Calculated properties

Within r2SCAN, triclinic bismuth niobate (BiNbO4) [No. 2] is found to have a depth of the electron polaron state below the conduction band minimum of 0.79 eV, an electron self-trapping energy of 0.24 eV and an E_CBM − E_level for an electron self-trapped on bismuth of 0.00 eV.

rhombohedral MgZnTi2O6 [No. 146] was studied in r2SCAN, where its depth of the electron polaron state below the conduction band minimum equals 1.44 eV, its electron self-trapping energy equals 0.58 eV and its small electron polaron binding energy on a metal or metalloid site equals 0.58 eV.

triclinic TiNbSbO6 [No. 2] was studied in r2SCAN, where its depth of the electron polaron state below the conduction band minimum equals 0.72 eV, its electron self-trapping energy equals 0.28 eV and its E_CBM − E_level for an electron self-trapped on titanium equals 0.72 eV.

Within r2SCAN, tetragonal barium tungstate is found to have a depth of the electron polaron state below the conduction band minimum of 2.50 eV, an electron self-trapping energy of 1.01 eV and a small electron polaron binding energy on a metal or metalloid site of 1.01 eV.

rhombohedral Li7TaO6 [No. 146] was studied in r2SCAN, where its depth of the electron polaron state below the conduction band minimum equals 2.08 eV, its electron self-trapping energy equals 0.88 eV and its E_CBM − E_level for an electron self-trapped on tantalum equals 2.08 eV.

Within r2SCAN, orthorhombic perovskite calcium zirconate is found to have a depth of the electron polaron state below the conduction band minimum of 0.74 eV, an electron self-trapping energy of 0.05 eV and an E_CBM − E_level for an electron self-trapped on zirconium of 0.74 eV.

Within r2SCAN, scheelite-type SrMoO4 [I41/a] is found to have a depth of the electron polaron state below the conduction band minimum of 1.76 eV and an electron self-trapping energy of 0.75 eV.

Within r2SCAN, cubic barium indium niobate (Ba2InNbO6) [No. 225] is found to have a depth of the electron polaron state below the conduction band minimum of 1.43 eV, an electron self-trapping energy of 0.55 eV and an E_CBM − E_level for an electron self-trapped on niobium of 1.43 eV.

orthorhombic Sr3Hf2O7 [No. 68] was studied in r2SCAN, where its depth of the electron polaron state below the conduction band minimum equals 1.80 eV, its electron self-trapping energy equals 0.49 eV and its E_CBM − E_level for an electron self-trapped on strontium equals 1.80 eV.

Within r2SCAN, andalusite-type Al2GeO5 is found to have a depth of the electron polaron state below the conduction band minimum of 2.83 eV, an electron self-trapping energy of 0.47 eV and a small electron polaron binding energy on a metal or metalloid site of 0.47 eV.